{"compound": "hexagonal CrCoGe", "space_group": "P63/mmc", "method": "r²SCAN", "Cr 3d partial density of states at the Fermi level per eV per Cr atom": 0.67, "Co 3d partial density of states at the Fermi level per eV per Co atom": 1.06, "Ge 4s partial density of states at the Fermi level per eV per Ge atom": 0.037, "Ge 4p partial density of states at the Fermi level per eV per Ge atom": 0.26}
{"compound": "triclinic RuAlSi", "space_group": "P-1", "method": "r²SCAN", "Ru 4d partial density of states at the Fermi level per eV per Ru atom": 0.18, "Al 3p partial density of states at the Fermi level per eV per Al atom": 0.036, "Si 3p partial density of states at the Fermi level per eV per Si atom": 0.050}
{"compound": "monoclinic BaPt2SnBi", "space_group": "P21/m", "method": "r2SCAN+rVV10", "Ba 5d partial density of states at the Fermi level per eV per Ba atom": 0.46, "Pt 5d partial density of states at the Fermi level per eV per Pt atom": 0.29, "Sn 5s partial density of states at the Fermi level per eV per Sn atom": 0.036, "Sn 5p partial density of states at the Fermi level per eV per Sn atom": 0.38, "Bi 6s partial density of states at the Fermi level per eV per Bi atom": 0.032, "Bi 6p partial density of states at the Fermi level per eV per Bi atom": 0.53}
{"compound": "monoclinic Mg6PdBi3", "space_group": "P21/m", "method": "r2SCAN+rVV10", "Pd 4d partial density of states at the Fermi level per eV per Pd atom": 0.033, "Bi 6s partial density of states at the Fermi level per eV per Bi atom": 0.007, "Bi 6p partial density of states at the Fermi level per eV per Bi atom": 0.34}
{"compound": "La2ScAl", "space_group": "P21/m", "method": "r²SCAN", "La 5d partial density of states at the Fermi level per eV per La atom": 1.00, "La 4f partial density of states at the Fermi level per eV per La atom": 0.13, "Sc 3d partial density of states at the Fermi level per eV per Sc atom": 1.32, "Al 3p partial density of states at the Fermi level per eV per Al atom": 0.45}
{"compound": "tetragonal LaPdGeP", "space_group": "P4/nmm", "method": "r²SCAN", "La 5d partial density of states at the Fermi level per eV per La atom": 0.43, "La 4f partial density of states at the Fermi level per eV per La atom": 0.087, "Pd 4d partial density of states at the Fermi level per eV per Pd atom": 0.40, "Ge 4s partial density of states at the Fermi level per eV per Ge atom": 0.061, "Ge 4p partial density of states at the Fermi level per eV per Ge atom": 0.43, "P 3p partial density of states at the Fermi level per eV per P atom": 0.21}
{"compound": "BaLaMnSe4", "space_group": "Cmcm", "method": "r2SCAN+rVV10", "Ba 5d partial density of states at the Fermi level per eV per Ba atom": 0.034, "La 5d partial density of states at the Fermi level per eV per La atom": 0.025, "La 4f partial density of states at the Fermi level per eV per La atom": 0.013, "Mn 3d partial density of states at the Fermi level per eV per Mn atom": 0.24, "Se 4p partial density of states at the Fermi level per eV per Se atom": 0.17}
{"compound": "tetragonal Zr3Al2", "space_group": "P42/mnm", "method": "r²SCAN", "Zr 4d partial density of states at the Fermi level per eV per Zr atom": 1.39, "Al 3p partial density of states at the Fermi level per eV per Al atom": 0.22}
{"compound": "CaLa2Bi9", "space_group": "P4/mmm", "method": "r2SCAN+rVV10", "Ca 3d partial density of states at the Fermi level per eV per Ca atom": 0.22, "La 5d partial density of states at the Fermi level per eV per La atom": 0.45, "La 4f partial density of states at the Fermi level per eV per La atom": 0.19, "Bi 6s partial density of states at the Fermi level per eV per Bi atom": 0.034, "Bi 6p partial density of states at the Fermi level per eV per Bi atom": 0.48}
{"compound": "monoclinic Mg4IrBi", "space_group": "C2/c", "method": "r²SCAN", "Ir 5d partial density of states at the Fermi level per eV per Ir atom": 0.50, "Bi 6s partial density of states at the Fermi level per eV per Bi atom": 0.021, "Bi 6p partial density of states at the Fermi level per eV per Bi atom": 0.31}
{"compound": "orthorhombic BaIn7Sn5", "space_group": "Imm2", "method": "r²SCAN", "Ba 5d partial density of states at the Fermi level per eV per Ba atom": 0.39, "In 5s partial density of states at the Fermi level per eV per In atom": 0.13, "In 5p partial density of states at the Fermi level per eV per In atom": 0.28, "Sn 5s partial density of states at the Fermi level per eV per Sn atom": 0.094, "Sn 5p partial density of states at the Fermi level per eV per Sn atom": 0.38}
{"compound": "monoclinic VRh2Pt6", "space_group": "C2/m", "method": "r²SCAN", "V 3d partial density of states at the Fermi level per eV per V atom": 1.01, "Rh 4d partial density of states at the Fermi level per eV per Rh atom": 1.26, "Pt 5d partial density of states at the Fermi level per eV per Pt atom": 0.84}
{"compound": "Mn3Sn2", "space_group": "R-3m", "method": "r²SCAN", "Mn 3d partial density of states at the Fermi level per eV per Mn atom": 0.79, "Sn 5s partial density of states at the Fermi level per eV per Sn atom": 0.031, "Sn 5p partial density of states at the Fermi level per eV per Sn atom": 0.27}
{"compound": "Zr2RhPt", "space_group": "Amm2", "method": "r²SCAN", "Zr 4d partial density of states at the Fermi level per eV per Zr atom": 0.97, "Rh 4d partial density of states at the Fermi level per eV per Rh atom": 0.25, "Pt 5d partial density of states at the Fermi level per eV per Pt atom": 0.15}
{"compound": "tetragonal BaNi6P2", "space_group": "P4/mmm", "method": "r²SCAN", "Ba 5d partial density of states at the Fermi level per eV per Ba atom": 0.26, "Ni 3d partial density of states at the Fermi level per eV per Ni atom": 1.09, "P 3p partial density of states at the Fermi level per eV per P atom": 0.36}
{"compound": "orthorhombic ordered SbTe0.5Se2.5", "space_group": "Cmcm", "method": "r2SCAN+rVV10", "Sb 5s partial density of states at the Fermi level per eV per Sb atom": 0.057, "Sb 5p partial density of states at the Fermi level per eV per Sb atom": 0.058, "Te 5s partial density of states at the Fermi level per eV per Te atom": 0.012, "Te 5p partial density of states at the Fermi level per eV per Te atom": 0.20, "Se 4p partial density of states at the Fermi level per eV per Se atom": 0.16}